Relaxed structures from a DFT study of Sc on Al's site next to Y on Al's site in AlN (P63mc)

They can include metastable forms and reference structures, such as a clean host or a free molecule. Learned potentials proposed many of the starting structures, and made any amorphous part.

A periodic cell (Al148N150ScY, charge +1, net moment 1 μB), relaxed in DD-r2SCAN (23.6% exact exchange):
300
Lattice="15.468 0 0 -7.734 13.3956 0 0 0 14.8518" pbc="T T T"
Al 0.002 1.789 -0.001
Al 12.401 1.849 -0.001
Al -1.537 4.476 0.001
Al 1.547 4.462 -0.001
Al 7.724 4.483 0
Al 6.195 7.129 0.002
Al -6.179 12.506 -0.001
Al 6.254 12.492 0.001
N -0.392 12.728 1.748
N 1.55 9.587 1.824
N 0.004 1.789 1.89
N 3.083 1.792 1.889
N 6.146 1.827 1.877
N 9.278 1.779 1.892
N 12.404 1.828 1.89
N -1.543 4.464 1.892
N 1.546 4.457 1.889
N 4.635 4.464 1.888
N 7.733 4.465 1.896
N 10.831 4.468 1.891
N -3.091 7.141 1.891
N -0.019 7.092 1.889
N 3.114 7.099 1.889
N 6.193 7.137 1.896
N 9.284 7.143 1.89
N -4.635 9.824 1.892
N -1.529 9.831 1.89
N 4.644 9.816 1.894
N 7.741 9.821 1.892
N -6.188 12.508 1.891
N -3.152 12.519 1.878
N 6.236 12.505 1.892
N 3.27 12.601 1.888
Y 1.429 11.643 2.369
Al 1.542 0.896 2.476
Al 4.613 0.909 2.479
Al 10.882 0.947 2.493
Al 13.932 0.896 2.476
Al 7.687 1.051 2.516
Al 0.001 3.571 2.476
Al 3.089 3.575 2.476
Al 6.173 3.609 2.482
Al 9.289 3.59 2.48
Al 12.386 3.592 2.485
Al -1.557 6.231 2.484
Al 1.55 6.235 2.474
Al 4.652 6.238 2.482
Al 7.74 6.255 2.48
Al 10.827 6.253 2.476
Al -0.015 8.846 2.484
Al -3.099 8.916 2.475
Al 3.122 8.867 2.48
Al 6.197 8.923 2.48
Al 9.283 8.925 2.475
Al -4.679 11.603 2.483
Al -1.712 11.573 2.515
Al 4.708 11.61 2.49
Al 7.752 11.604 2.484
N 1.549 0.892 4.366
N 4.643 0.892 4.367
N 7.735 0.889 4.376
N 10.832 0.901 4.383
N 13.921 0.891 4.371
N 0.001 3.572 4.367
N 3.096 3.572 4.366
N 6.188 3.57 4.369
N 9.282 3.568 4.369
N 12.376 3.576 4.374
N 4.645 6.247 4.371
N 7.738 6.25 4.368
N -1.548 6.25 4.373
N 1.549 6.25 4.367
N 10.829 6.252 4.365
N -3.086 8.933 4.364
N 0.004 8.927 4.373
N 3.095 8.928 4.375
N 6.19 8.928 4.371
N 9.286 8.929 4.365
N -4.637 11.609 4.369
N -1.542 11.612 4.373
N 4.651 11.606 4.383
N 7.741 11.607 4.374
N 1.538 11.612 4.549
Al 0.001 1.787 4.951
Al 3.089 1.789 4.954
Al 6.177 1.794 4.971
Al 9.293 1.79 4.976
Al 12.383 1.792 4.966
Al -1.543 4.464 4.957
Al 1.547 4.463 4.952
Al 4.638 4.465 4.957
Al 7.736 4.468 4.955
Al 10.831 4.468 4.955
Al -3.093 7.142 4.954
Al 0.002 7.134 4.96
Al 3.097 7.137 4.958
Al 6.191 7.142 4.954
Al 9.283 7.144 4.953
Al -4.639 9.82 4.954
Al -1.541 9.813 4.969
Al 1.552 9.801 5.01
Al 4.645 9.821 4.965
Al 7.738 9.82 4.954
Al -6.187 12.505 4.957
Al -3.104 12.509 4.971
Al -0.017 12.513 5.041
Al 3.116 12.511 4.998
Al 6.196 12.502 4.964
N 0.002 1.787 6.839
N 3.094 1.786 6.841
N -1.545 4.465 6.844
N 1.548 4.464 6.84
N 4.64 4.464 6.843
N 7.734 4.465 6.841
N 10.828 4.467 6.841
N -3.093 7.145 6.841
N 0 7.143 6.847
N 3.096 7.141 6.846
N 6.189 7.143 6.841
N 9.283 7.144 6.841
N -4.639 9.823 6.841
N 7.737 9.821 6.841
N -6.185 12.504 6.843
N 6.187 1.787 6.851
N 9.281 1.782 6.863
N 12.374 1.788 6.855
N -1.544 9.826 6.854
N 1.547 9.809 6.889
N 4.64 9.825 6.858
N -3.093 12.502 6.852
N -0.016 12.512 6.904
N 3.109 12.511 6.884
N 6.19 12.501 6.854
Al 1.546 0.894 7.426
Al 4.636 0.896 7.433
Al 13.927 0.895 7.428
Al 0.002 3.572 7.426
Al 3.092 3.573 7.427
Al 6.187 3.579 7.43
Al 9.282 3.579 7.429
Al 12.376 3.577 7.428
Al -1.548 6.249 7.427
Al 1.548 6.248 7.428
Al 4.643 6.25 7.427
Al 7.736 6.253 7.426
Al 10.828 6.253 7.427
Al -3.097 8.927 7.43
Al -0.003 8.921 7.448
Al 3.1 8.92 7.446
Al 6.193 8.928 7.426
Al 9.282 8.928 7.427
Al -4.645 11.606 7.429
Al 1.555 11.61 7.441
Al 7.739 11.606 7.426
Al 7.729 0.904 7.459
Al 10.835 0.895 7.457
Al -1.558 11.606 7.459
Al 4.647 11.61 7.454
N 1.546 0.894 9.315
N 4.636 0.896 9.317
N 7.728 0.898 9.342
N 13.927 0.896 9.312
N 0.001 3.572 9.315
N 3.093 3.573 9.315
N 6.186 3.577 9.316
N 9.281 3.58 9.313
N 12.374 3.578 9.314
N 1.547 6.248 9.315
N -1.549 6.252 9.314
N 4.642 6.251 9.315
N 7.736 6.252 9.313
N 10.827 6.253 9.316
N -3.098 8.928 9.316
N -0.004 8.927 9.333
N 3.094 8.925 9.331
N 6.194 8.927 9.312
N 9.282 8.929 9.316
N -4.644 11.607 9.314
N -1.554 11.608 9.343
N 7.738 11.606 9.312
N 10.829 0.889 9.354
N 1.55 11.613 9.352
N 4.638 11.612 9.352
Al 0.003 1.789 9.901
Al 3.088 1.79 9.901
Al 6.175 1.796 9.901
Al 9.278 1.802 9.896
Al 12.388 1.796 9.895
Al -1.545 4.466 9.897
Al 1.546 4.464 9.901
Al 4.637 4.468 9.899
Al 7.733 4.471 9.899
Al 10.829 4.469 9.901
Al -3.095 7.142 9.9
Al -0.001 7.134 9.9
Al 3.094 7.136 9.902
Al 6.189 7.142 9.898
Al 9.281 7.144 9.9
Al -4.643 9.821 9.9
Al -1.555 9.813 9.903
Al 1.546 9.816 9.908
Al 4.648 9.81 9.895
Al 7.736 9.822 9.9
Al -6.189 12.504 9.897
Al -3.108 12.508 9.898
Al -0.005 12.504 9.912
Al 3.094 12.501 9.949
Al 6.201 12.509 9.894
N 0.002 1.789 11.792
N 3.087 1.791 11.79
N 6.17 1.798 11.787
N 9.269 1.811 11.774
N 12.395 1.802 11.776
N -1.542 4.468 11.784
N 1.546 4.464 11.791
N 4.635 4.467 11.788
N 7.729 4.471 11.787
N 10.828 4.468 11.791
N -3.095 7.143 11.791
N -0.001 7.131 11.785
N 3.092 7.135 11.789
N 6.189 7.138 11.786
N 9.281 7.144 11.791
N -4.642 9.823 11.791
N -1.557 9.813 11.787
N 1.541 9.812 11.807
N 4.651 9.799 11.774
N 7.736 9.822 11.791
N -6.186 12.507 11.784
N -3.115 12.512 11.782
N -0.018 12.508 11.82
N 6.211 12.513 11.774
N 3.09 12.5 11.906
Al 7.726 0.927 12.338
Al 10.831 0.964 12.343
Al -1.59 11.597 12.338
Al 4.705 11.573 12.342
Al 1.544 0.894 12.373
Al 4.628 0.899 12.368
Al 13.927 0.896 12.372
Al 0 3.574 12.374
Al 3.09 3.575 12.373
Al 6.181 3.586 12.369
Al 9.276 3.593 12.375
Al 12.382 3.586 12.372
Al -1.549 6.247 12.371
Al 1.546 6.246 12.374
Al 4.642 6.25 12.372
Al 7.734 6.254 12.374
Al 10.827 6.254 12.375
Al -3.104 8.923 12.376
Al -0.017 8.908 12.361
Al 3.106 8.917 12.36
Al 6.198 8.917 12.376
Al 9.28 8.928 12.376
Al -4.653 11.608 12.368
Al 1.504 11.579 12.391
Al 7.746 11.608 12.372
N 7.723 0.937 14.23
N 10.831 1.095 14.206
N -0.04 8.886 14.244
N 3.114 8.918 14.246
N 4.822 11.508 14.202
N -1.627 11.594 14.225
N 1.546 0.894 14.266
N 4.633 0.898 14.264
N 13.918 0.891 14.269
N 0.001 3.573 14.266
N 3.092 3.574 14.265
N 6.181 3.588 14.261
N 9.265 3.614 14.268
N 12.391 3.614 14.26
N -1.553 6.248 14.26
N 1.547 6.249 14.268
N 4.646 6.248 14.262
N 7.737 6.253 14.266
N 10.827 6.258 14.266
N -3.102 8.925 14.27
N 6.216 8.895 14.266
N 9.286 8.925 14.266
N 1.386 11.533 14.34
N -4.654 11.604 14.259
N 7.777 11.601 14.26
Al -0.125 12.543 14.671
Sc 3.164 12.535 14.691
Al 3.084 1.794 14.849
Al 6.165 1.814 14.829
Al 9.267 1.844 14.836
Al 4.633 4.47 14.847
Al 10.831 4.478 14.846
Al -3.095 7.139 14.848
Al -0.012 7.115 14.85
Al 3.102 7.129 14.85
Al 9.282 7.144 14.849
Al 1.521 9.709 14.812
Al -4.645 9.821 14.847
Al -1.558 9.813 14.831
Al 4.682 9.779 14.848
Al 7.744 9.817 14.848
Al -3.138 12.508 14.831

A periodic cell (Al148N150ScY), relaxed in DD-r2SCAN (23.6% exact exchange):
300
Lattice="15.468 0 0 -7.734 13.3956 0 0 0 14.8518" pbc="T T T"
Al 0.003 1.789 0.001
Al 3.09 1.79 0.001
Al 12.397 1.848 0.001
Al -1.539 4.477 0.003
Al 1.548 4.461 0.001
Al 4.637 4.464 0
Al 7.723 4.48 0.004
Al -3.095 7.143 -0.001
Al -0.014 7.118 0
Al 6.194 7.128 0.004
Al 9.281 7.145 -0.001
Al -4.643 9.824 -0.001
Al -6.173 12.505 0.003
Al -3.124 12.505 0
Al 6.252 12.492 0.001
N 1.545 9.536 1.8
N -0.25 12.645 1.8
N 0.006 1.79 1.891
N 3.084 1.792 1.891
N 6.149 1.838 1.888
N 9.276 1.786 1.894
N 12.411 1.84 1.891
N -1.544 4.466 1.894
N 1.547 4.455 1.891
N 4.637 4.464 1.89
N 7.731 4.472 1.897
N 10.826 4.47 1.894
N -3.096 7.144 1.893
N -0.026 7.084 1.89
N 3.119 7.086 1.888
N 6.191 7.14 1.897
N 9.28 7.145 1.891
N -4.643 9.822 1.893
N -1.539 9.829 1.891
N 4.637 9.82 1.894
N 7.737 9.821 1.894
N -6.186 12.506 1.894
N -3.16 12.511 1.89
N 6.251 12.508 1.891
N 3.321 12.635 1.862
Y 1.523 11.597 2.416
Al 1.546 0.894 2.476
Al 4.626 0.902 2.471
Al 13.931 0.9 2.474
Al 7.677 0.952 2.471
Al 10.878 0.957 2.483
Al 0 3.572 2.476
Al 3.093 3.572 2.476
Al 6.177 3.595 2.482
Al 9.279 3.58 2.479
Al 12.383 3.597 2.485
Al -1.562 6.233 2.484
Al 1.547 6.235 2.471
Al 4.654 6.232 2.482
Al 7.738 6.254 2.481
Al 10.824 6.255 2.476
Al -0.024 8.849 2.472
Al -3.095 8.93 2.474
Al 3.115 8.852 2.471
Al 6.192 8.926 2.479
Al 9.282 8.926 2.476
Al -4.664 11.606 2.484
Al -1.63 11.63 2.472
Al 4.721 11.622 2.483
Al 7.759 11.605 2.485
N 1.547 0.893 4.368
N 4.639 0.894 4.367
N 7.731 0.893 4.372
N 10.831 0.902 4.381
N 13.92 0.893 4.371
N -0.001 3.573 4.368
N 3.094 3.573 4.368
N 6.186 3.577 4.373
N 9.28 3.573 4.371
N 12.375 3.579 4.376
N 4.644 6.249 4.373
N -1.551 6.251 4.374
N 1.547 6.251 4.367
N 7.736 6.253 4.37
N 10.826 6.254 4.367
N -3.091 8.932 4.366
N 0.004 8.928 4.37
N 3.092 8.928 4.372
N 6.187 8.93 4.371
N 9.282 8.929 4.367
N -4.644 11.607 4.374
N -1.547 11.615 4.37
N 4.65 11.609 4.381
N 7.74 11.607 4.376
N 1.547 11.61 4.607
Al 0.001 1.787 4.95
Al 3.092 1.788 4.95
Al 6.182 1.791 4.955
Al 9.28 1.786 4.96
Al 12.379 1.794 4.963
Al -1.545 4.466 4.957
Al 1.547 4.464 4.95
Al 4.639 4.465 4.957
Al 7.734 4.468 4.954
Al 10.826 4.469 4.954
Al -3.095 7.146 4.952
Al -0.001 7.139 4.956
Al 3.095 7.138 4.955
Al 6.189 7.144 4.954
Al 9.281 7.145 4.953
Al -4.64 9.822 4.952
Al -1.544 9.826 4.953
Al 1.548 9.798 5.024
Al 4.64 9.824 4.96
Al 7.736 9.821 4.954
Al -6.186 12.505 4.957
Al -3.099 12.505 4.956
Al -0.022 12.517 5.024
Al 3.119 12.518 5.013
Al 6.195 12.503 4.963
N 0.002 1.788 6.84
N 3.093 1.787 6.84
N 6.184 1.79 6.845
N -1.545 4.466 6.844
N 1.547 4.465 6.84
N 4.639 4.465 6.844
N 7.733 4.467 6.842
N 10.827 4.468 6.842
N -3.095 7.145 6.842
N -0.002 7.142 6.845
N 3.095 7.141 6.845
N 6.188 7.144 6.842
N 9.281 7.145 6.842
N -4.641 9.823 6.842
N -1.546 9.825 6.847
N 7.736 9.822 6.842
N -6.187 12.505 6.844
N -3.097 12.503 6.845
N 9.281 1.784 6.857
N 12.375 1.79 6.854
N 1.547 9.799 6.899
N 4.639 9.826 6.857
N -0.022 12.515 6.899
N 3.117 12.517 6.895
N 6.191 12.502 6.854
Al 1.547 0.895 7.426
Al 4.638 0.895 7.426
Al 7.727 0.905 7.448
Al 13.925 0.896 7.426
Al 0.001 3.572 7.426
Al 3.092 3.572 7.426
Al 6.186 3.576 7.426
Al 9.281 3.577 7.425
Al 12.375 3.578 7.426
Al 1.547 6.249 7.426
Al 4.642 6.249 7.426
Al -1.55 6.25 7.425
Al 7.735 6.252 7.426
Al 10.827 6.253 7.427
Al -3.096 8.93 7.425
Al -0.008 8.921 7.447
Al 3.1 8.919 7.448
Al 6.191 8.929 7.425
Al 9.281 8.93 7.427
Al -4.643 11.609 7.425
Al -1.559 11.608 7.447
Al 1.551 11.613 7.422
Al 7.739 11.607 7.426
Al 10.832 0.9 7.457
Al 4.648 11.611 7.457
N 1.547 0.894 9.315
N 4.637 0.895 9.314
N 7.728 0.9 9.331
N 13.927 0.897 9.311
N 0.001 3.572 9.315
N 3.092 3.572 9.316
N 6.186 3.575 9.315
N 9.28 3.58 9.311
N 12.374 3.579 9.313
N 1.546 6.248 9.314
N 4.642 6.25 9.315
N -1.55 6.251 9.313
N 7.735 6.253 9.314
N 10.826 6.253 9.316
N -3.098 8.928 9.314
N -0.007 8.926 9.331
N 3.096 8.923 9.331
N 6.194 8.927 9.311
N 9.281 8.93 9.316
N -4.643 11.608 9.313
N -1.555 11.607 9.331
N 1.551 11.613 9.338
N 7.739 11.606 9.313
N 10.828 0.893 9.352
N 4.64 11.611 9.352
Al 0.003 1.789 9.902
Al 3.092 1.788 9.901
Al 6.178 1.792 9.902
Al 9.273 1.8 9.896
Al 12.387 1.796 9.895
Al -1.546 4.467 9.897
Al 1.546 4.464 9.901
Al 4.639 4.465 9.899
Al 7.732 4.469 9.898
Al 10.827 4.469 9.9
Al -3.095 7.144 9.9
Al -0.002 7.136 9.899
Al 3.094 7.135 9.902
Al 6.189 7.142 9.898
Al 9.28 7.145 9.901
Al -4.642 9.823 9.9
Al -1.556 9.819 9.903
Al 1.545 9.82 9.901
Al 4.648 9.811 9.896
Al 7.736 9.822 9.9
Al -6.186 12.504 9.897
Al -3.103 12.506 9.899
Al -0.005 12.504 9.901
Al 3.09 12.501 9.944
Al 6.201 12.509 9.895
N 0.004 1.789 11.792
N 3.091 1.788 11.791
N 6.175 1.793 11.787
N 9.265 1.809 11.772
N 12.396 1.804 11.774
N -1.542 4.468 11.784
N 1.547 4.463 11.791
N 4.637 4.464 11.787
N 7.729 4.471 11.786
N 10.827 4.468 11.791
N -3.095 7.144 11.79
N -0.001 7.129 11.782
N 3.093 7.131 11.787
N 6.189 7.138 11.786
N 9.28 7.144 11.791
N -4.642 9.823 11.79
N -1.557 9.818 11.785
N 1.542 9.81 11.797
N 4.652 9.799 11.772
N 7.736 9.822 11.791
N -6.183 12.506 11.784
N -3.108 12.51 11.782
N -0.015 12.506 11.797
N 6.212 12.513 11.774
N 3.09 12.501 11.894
Al 10.828 0.963 12.341
Al 4.701 11.576 12.341
Al 1.548 0.893 12.375
Al 4.635 0.895 12.375
Al 7.727 0.909 12.357
Al 13.926 0.896 12.374
Al 0 3.574 12.375
Al 3.093 3.572 12.375
Al 6.184 3.578 12.373
Al 9.274 3.588 12.378
Al 12.381 3.586 12.374
Al -1.55 6.248 12.373
Al 1.546 6.246 12.375
Al 4.643 6.247 12.373
Al 7.734 6.252 12.376
Al 10.827 6.254 12.377
Al -3.1 8.927 12.378
Al -0.019 8.911 12.358
Al 3.104 8.917 12.357
Al 6.197 8.918 12.378
Al 9.282 8.929 12.377
Al -4.645 11.609 12.373
Al -1.574 11.604 12.358
Al 1.496 11.581 12.397
Al 7.748 11.609 12.374
N 7.728 0.924 14.239
N 10.832 1.102 14.198
N -0.045 8.881 14.235
N 3.117 8.911 14.239
N 4.823 11.509 14.198
N -1.613 11.596 14.235
N 1.548 0.894 14.267
N 4.635 0.896 14.268
N 13.919 0.892 14.269
N 0.001 3.573 14.267
N 3.093 3.573 14.266
N 6.183 3.583 14.262
N 9.264 3.615 14.268
N 12.391 3.616 14.26
N -1.555 6.247 14.26
N 1.546 6.246 14.268
N 4.647 6.243 14.262
N 7.736 6.253 14.266
N 10.826 6.258 14.267
N -3.104 8.925 14.269
N 6.215 8.895 14.268
N 9.286 8.926 14.267
N 1.396 11.523 14.314
N -4.649 11.605 14.26
N 7.78 11.603 14.26
Sc 3.153 12.538 14.687
Al 6.176 1.802 14.849
Al 9.262 1.838 14.845
Al 10.828 4.477 14.849
Al 3.101 7.127 14.849
Al 1.516 9.711 14.805
Al -1.556 9.819 14.839
Al 4.676 9.782 14.845
Al 7.744 9.819 14.849
Al -0.113 12.534 14.804

A periodic cell (Al148N150ScY, charge -1, net moment 1 μB), relaxed in DD-r2SCAN (23.6% exact exchange):
300
Lattice="15.468 0 0 -7.734 13.3956 0 0 0 14.8518" pbc="T T T"
Al -0.001 1.784 -0.001
Al 3.088 1.787 0.001
Al 9.263 1.811 0.002
Al -1.529 4.485 0.007
Al 1.546 4.458 0.002
Al 4.622 4.478 0.006
Al 7.725 4.475 0.002
Al 10.827 4.474 -0.001
Al -3.097 7.133 0.002
Al -0.009 7.119 0.006
Al 3.096 7.127 0.003
Al 6.195 7.12 0.004
Al 9.281 7.142 -0.001
Al -6.175 12.505 0.006
N -0.004 1.785 1.893
N 3.09 1.787 1.894
N 6.185 1.793 1.893
N 9.28 1.813 1.93
N 12.369 1.79 1.89
N -1.541 4.468 1.899
N 1.545 4.463 1.894
N 4.631 4.468 1.898
N 7.725 4.474 1.9
N 10.831 4.473 1.898
N -3.093 7.141 1.895
N 0 7.14 1.9
N 3.091 7.143 1.898
N 6.184 7.139 1.897
N 9.279 7.145 1.894
N -4.642 9.823 1.893
N -1.553 9.818 1.898
N 1.546 9.828 1.895
N 4.646 9.821 1.895
N 7.734 9.822 1.892
N -6.188 12.505 1.898
N -3.106 12.503 1.898
N 6.192 12.497 1.893
N -0.028 12.503 2.086
N 3.115 12.503 2.181
Al 1.545 0.894 2.476
Al 4.642 0.892 2.474
Al 7.739 0.911 2.523
Al 13.913 0.889 2.474
Al -0.001 3.57 2.477
Al 3.09 3.571 2.478
Al 6.183 3.577 2.478
Al 9.278 3.59 2.484
Al 12.374 3.577 2.478
Al 1.546 6.249 2.478
Al -1.548 6.252 2.481
Al 4.637 6.252 2.48
Al 7.733 6.254 2.479
Al 10.828 6.254 2.476
Al -3.096 8.927 2.475
Al -0.003 8.933 2.478
Al 3.093 8.936 2.478
Al 6.189 8.925 2.477
Al 9.281 8.93 2.474
Al -4.645 11.609 2.479
Al -1.573 11.599 2.517
Al 4.671 11.592 2.55
Al 7.738 11.608 2.478
Al 10.817 0.923 2.553
Al 1.532 11.611 2.566
N 1.545 0.894 4.367
N 4.637 0.894 4.37
N 7.731 0.917 4.413
N 10.827 0.929 4.432
N 13.919 0.892 4.372
N 0 3.572 4.367
N 3.09 3.573 4.368
N 6.181 3.579 4.37
N 9.278 3.59 4.38
N 12.377 3.578 4.371
N 1.546 6.248 4.367
N -1.549 6.252 4.37
N 4.639 6.252 4.369
N 7.733 6.256 4.369
N 10.827 6.256 4.367
N -3.099 8.926 4.368
N -0.003 8.927 4.374
N 3.095 8.93 4.376
N 6.191 8.925 4.37
N 9.28 8.93 4.366
N -4.647 11.608 4.37
N -1.577 11.597 4.407
N 1.534 11.587 4.447
N 4.676 11.59 4.428
N 7.739 11.609 4.37
Al 0 1.787 4.948
Al 3.091 1.787 4.949
Al -0.001 7.142 4.949
Al 3.092 7.142 4.948
Al -0.016 12.504 4.949
Al 3.1 12.503 4.93
Al 6.178 1.795 4.962
Al 9.275 1.808 4.982
Al 12.382 1.798 4.973
Al -1.545 4.468 4.951
Al 1.545 4.464 4.952
Al 4.636 4.467 4.951
Al 7.729 4.473 4.951
Al 10.828 4.472 4.951
Al -3.096 7.144 4.952
Al 6.187 7.143 4.952
Al 9.28 7.146 4.951
Al -4.642 9.822 4.951
Al -1.554 9.816 4.962
Al 1.543 9.811 4.979
Al 4.647 9.811 4.973
Al 7.735 9.822 4.951
Al -6.187 12.503 4.951
Al -3.106 12.503 4.963
Al 6.202 12.503 4.973
N 0.004 1.789 6.837
N 3.088 1.789 6.838
N 6.175 1.794 6.848
N -1.544 4.467 6.839
N 1.545 4.464 6.84
N 4.635 4.467 6.839
N 7.729 4.472 6.839
N 10.83 4.472 6.839
N -3.095 7.144 6.842
N -0.001 7.138 6.837
N 3.092 7.137 6.836
N 6.187 7.143 6.841
N 9.28 7.146 6.842
N -4.643 9.823 6.841
N -1.552 9.817 6.848
N 7.736 9.822 6.84
N -6.187 12.504 6.84
N -3.103 12.505 6.849
N -0.008 12.505 6.85
N 3.098 12.504 6.842
N 9.278 1.797 6.866
N 12.384 1.794 6.857
N 1.545 9.813 6.864
N 4.644 9.815 6.857
N 6.196 12.505 6.858
Al 1.546 0.894 7.425
Al 4.632 0.896 7.424
Al 7.725 0.895 7.42
Al 10.831 0.891 7.421
Al 13.929 0.897 7.426
Al 0 3.573 7.425
Al 3.091 3.573 7.425
Al 6.184 3.58 7.423
Al 9.279 3.586 7.423
Al 12.375 3.582 7.425
Al 1.546 6.249 7.424
Al -1.548 6.252 7.424
Al 4.639 6.251 7.424
Al 7.733 6.253 7.427
Al 10.827 6.254 7.428
Al -3.098 8.928 7.429
Al -0.007 8.922 7.423
Al 3.096 8.92 7.423
Al 6.193 8.926 7.428
Al 9.281 8.93 7.428
Al -4.644 11.608 7.428
Al -1.551 11.609 7.423
Al 1.547 11.616 7.42
Al 4.639 11.611 7.424
Al 7.74 11.606 7.428
N 1.546 0.893 9.314
N 4.629 0.894 9.306
N 7.722 0.899 9.305
N 10.834 0.895 9.314
N 13.933 0.896 9.305
N 0 3.572 9.314
N 3.091 3.572 9.314
N 6.184 3.584 9.307
N 9.28 3.591 9.302
N 12.374 3.586 9.307
N 1.546 6.248 9.312
N -1.549 6.252 9.312
N 4.64 6.251 9.312
N 7.735 6.254 9.315
N 10.827 6.255 9.317
N -3.099 8.928 9.315
N -0.011 8.919 9.3
N 3.1 8.916 9.298
N 6.196 8.925 9.312
N 9.282 8.929 9.318
N -4.644 11.606 9.313
N -1.553 11.607 9.312
N 1.548 11.613 9.326
N 4.642 11.608 9.321
N 7.742 11.604 9.312
Al 0.003 1.787 9.903
Al 3.09 1.787 9.902
Al 6.172 1.796 9.881
Al 9.275 1.801 9.862
Al 12.388 1.798 9.875
Al -1.546 4.469 9.9
Al 1.546 4.465 9.902
Al 4.638 4.467 9.9
Al 7.733 4.468 9.903
Al 10.826 4.468 9.904
Al -3.094 7.144 9.903
Al -0.002 7.141 9.9
Al 3.093 7.139 9.901
Al 6.187 7.141 9.901
Al 9.281 7.144 9.904
Al -4.64 9.823 9.905
Al -1.548 9.818 9.894
Al 1.546 9.802 9.86
Al 4.641 9.811 9.883
Al 7.736 9.821 9.904
Al -6.185 12.502 9.901
Al -3.099 12.505 9.894
Al -0.012 12.511 9.895
Al 3.1 12.508 9.916
Al 6.198 12.506 9.884
N 9.27 1.818 11.725
N 12.41 1.813 11.745
N 1.547 9.767 11.721
N 0.005 1.788 11.792
N 3.087 1.788 11.791
N 6.153 1.81 11.753
N -1.539 4.471 11.785
N 1.545 4.462 11.791
N 4.631 4.47 11.786
N 7.729 4.468 11.79
N 10.828 4.467 11.793
N -3.094 7.141 11.791
N -0.001 7.132 11.785
N 3.093 7.131 11.788
N 6.188 7.135 11.788
N 9.281 7.144 11.793
N -4.639 9.823 11.794
N -1.545 9.809 11.776
N 4.643 9.792 11.76
N 7.735 9.821 11.793
N -6.183 12.505 11.786
N -3.108 12.51 11.774
N -0.022 12.522 11.788
N 3.11 12.515 11.834
N 6.215 12.512 11.761
Al 7.72 0.949 12.322
Al 10.833 0.976 12.308
Al 1.522 11.55 12.289
Al 4.697 11.574 12.339
Al 1.547 0.892 12.377
Al 4.638 0.895 12.37
Al 13.921 0.893 12.365
Al -0.001 3.573 12.376
Al 3.092 3.572 12.375
Al 6.178 3.581 12.375
Al 9.277 3.576 12.393
Al 12.382 3.584 12.375
Al 1.545 6.247 12.376
Al 4.639 6.249 12.377
Al 7.734 6.248 12.381
Al -1.546 6.251 12.378
Al 10.828 6.251 12.382
Al -3.092 8.927 12.381
Al 0 8.92 12.371
Al 3.092 8.921 12.366
Al 6.191 8.919 12.378
Al 9.283 8.928 12.381
Al -4.64 11.611 12.379
Al -1.573 11.596 12.371
Al 7.745 11.609 12.376
N 10.862 1.212 14.13
N 1.455 11.348 14.083
N 7.68 1.123 14.159
N -1.697 11.528 14.221
N 4.882 11.461 14.172
N 1.544 0.895 14.27
N 4.627 0.896 14.268
N 13.92 0.888 14.267
N 0.002 3.57 14.27
N 3.087 3.571 14.269
N 6.154 3.623 14.266
N 9.27 3.628 14.28
N 12.409 3.64 14.265
N -1.547 6.249 14.268
N 1.546 6.238 14.271
N 4.638 6.249 14.269
N 7.737 6.252 14.269
N 10.826 6.256 14.27
N -3.113 8.9 14.269
N -0.033 8.867 14.265
N 3.115 8.89 14.265
N 6.224 8.877 14.266
N 9.286 8.924 14.269
N -4.664 11.606 14.267
N 7.789 11.602 14.265
Al 6.153 1.846 14.841
Al 12.403 1.871 14.837
Al 1.526 9.728 14.839
Al -4.64 9.82 14.848
Al -1.569 9.801 14.844
Al 4.688 9.769 14.84
Al 7.742 9.815 14.846
Al -3.125 12.49 14.849
Al 6.251 12.476 14.842
Sc 0.031 12.579 14.839
Y 3.075 12.556 14.815
